First-principles data

Crystal, Space group, Case, Theory, "Specific Sharvin conductance, (001) plane [×10¹⁵ S/m²]", "Specific Sharvin conductance, (100) plane [×10¹⁵ S/m²]", "Specific Sharvin conductance, (110) plane [×10¹⁵ S/m²]", "Specific Sharvin conductance, (101) plane [×10¹⁵ S/m²]", "Specific Sharvin conductance, (111) plane [×10¹⁵ S/m²]"
Au3Cd5, I4/mcm, r2SCAN structure, PBEsol, 0.359, 0.336, 0.308, 0.343, 0.343